First-principles data

According to MS-B86bl, ordered YIn0.5Ga0.5Al2 (#123) (remark: doubtful: it includes the strain energy of another functional's geometry) has a mixing energy relative to YGaAl2 and YInAl2 in the P4/mmm structure of -2.407 meV/atom.